We ran ωB97M(2)//PBE0-D3(BJ) on the gas-phase reaction Zr(iBu)(NMe2)3 → Zr(NMe2)3 + iBu (remark: not checked against measurements) and found that its bond dissociation enthalpy at 298 K is 297.0 kJ/mol. We ran r²SCAN+rVV10 on a surface Ti atom (bonded to 8 Si, and to Cl of the adsorbate; 0.1 Å above the adsorbate-free surface's top heavy atom; one of 2 alike) beside intact adsorbed ZrCl4 on pristine (001) facet of C54-type TiSi2 (coverage 0.64 per nm²) (remark: the thin slab distorts; the surface is metastable, as it has a lower form; partly dissociated, with a bond stretched by over 18%) and found that its shortest bond length Ti-Si is 2.60 Å, its longest bond length Ti-Si is 2.85 Å and its bond length Ti-Cl (to the adsorbate) is 2.64 Å. When the N interstitial in monoclinic zirconium oxide [P2_1/c, #14] (charge -1, on the O site with 3 Zr at 2.05 to 2.16 Å) is calculated with r2SCAN meta-GGA, the Bader charge of O (one atom 3.5 Å from the defect's centre) is -1.29 e, the Bader charge of O (one atom 3.6 Å from the defect's centre) is -1.35 e and the Bader charge of O (one atom 4.4 Å from the defect's centre) is -1.36 e. We ran r²SCAN+rVV10 on the etch step *IrBr2 + *Br → IrBr3(g) (the Ir is an adatom, and takes Br from the terrace) on Ir(111) + 3.9 Br nm⁻² (terrace) (1.02 nm² cell) (remark: not checked against measurements; a higher saddle may lie on the way; the open-shell product is less sure; the saddle may be that of another motion) and found that its overall barrier (largest rise from any state to a later one, desorption included) is 4.97 eV. We ran scalar-relativistic CCSD(T) on a free pair of neutral carbon and neon atoms (lowest electronic state found, relative to the separate atoms) (remark: not checked against measurements) and found that its interaction energy (0.7 Å apart) is 54.27 eV, its interaction energy (0.8 Å apart) is 31.31 eV, its interaction energy (0.9 Å apart) is 18.77 eV, its interaction energy (1 Å apart) is 11.76 eV, its interaction energy (1.1 Å apart) is 7.734 eV and its interaction energy (1.2 Å apart) is 5.303 eV. When the reaction Mg(OiPr)* + Cl* → Mg vacancy + MgCl(OiPr)(g) at a top Mg atom (originally bonded to 5 Cl) on (10-14)-oriented MgCl2 surface (1.56 nm² cell) is calculated with r²SCAN+rVV10 (remark: not checked against measurements), the desorption energy of the etch product is 3.89 eV. We ran G0W0 from r²SCAN + r²SCAN relaxation energies on substitutional Pd in germanium (Ge) (remark: an unsure finite-size correction; spin-orbit coupling matters here, and is left out; less sure for a partly filled d or f shell; not converged with the cell's size; not checked against measurements) and found that its transition level above valence band (0/-1) is 0.50 eV. We ran r²SCAN with HSE06 band edges on B on Ti's site in cubic SrTiO3 [Pm-3m] (remark: the host's gap is unsure; the carriers probably lie mostly on the host's atoms; this method missed its lab check) and found that its transition level above valence band (+3/-1) is 0.95 eV and its transition level below conduction band (+3/-1) is 2.38 eV. We ran transition-state theory on rev-vdW-DF2//r²SCAN+rVV10 on the reaction O-H* + MoCl5 → O-MoCl4* + HCl at a full inhibitor layer of (tert-butyl)(dimethylamino)dimethylsilane (bound by SiMe2(tBu)(NMe2) + H* → SiC6H15* + C2H7N; 2.1 per nm²) on amorphous SiO2 with 4.1 OH per nm² (1.45 nm² cell, gas at 10 Pa) (remark: not checked against measurements; one patch of a glass that a learned potential made; the slab has a lower form; with estimated vibrations) and found that its log10 of the net rate per site in s⁻¹, ignoring competing reactions (250 °C) is -9.9, its log10 of the net rate per site in s⁻¹, ignoring competing reactions (400 °C) is -8.0 and its log10 of the net rate per site in s⁻¹, ignoring competing reactions (550 °C) is -6.8. We ran LAK on r²SCAN geometries on an H atom (neighbours Ga at 1.63 Å (which has 3 O), Zn at 1.77 Å (3 O); nearest O at 2.70 and 2.71 Å) at an O vacancy holding one H (charge 0; as H on metal; the missing O was bonded to 2 Ga and 1 Zn; nearest metals Zn at 1.8 Å, Ga at 1.9 Å, Ga at 1.9 Å, Zn at 3.2 Å and In at 3.3 Å) in InGaZnO4 in the amorphous state (remark: not checked against measurements; a learned potential made the glass; it may ionize in a larger cell; this form is never the stable one in HSE06) and found that its isotropic ¹H hyperfine coupling is 98 MHz, its principal ¹H hyperfine value (smallest in size) is 94.0 MHz, its principal ¹H hyperfine value (middle in size) is 97.0 MHz and its principal ¹H hyperfine value (largest in size) is 104 MHz. When the Si(OCH3)4 + Si2H6 → SiH(OCH3)3 + CH3OSiH2SiH3 TS (ligand exchange, gas phase) (singlet path) is calculated with ωB97X-D3(BJ), the magnitude of the imaginary frequency is 173 cm-1, the Si-Si distance (additional bond between the two reactants) is 2.79 Å, the Si-Si Mayer bond order (additional bond between the two reactants) is 0.12 and the total Hirshfeld charge on the first reactant's atoms is 0.11 e. We ran CCSD(T)//ωB97X-D3(BJ) on the NH2⁻ + Ti(NH2) fragmentation channel in DEA to gaseous Ti(NH2)2 (remark: not checked against measurements) and found that its thermochemical threshold energy at 0 K is 3.48 eV.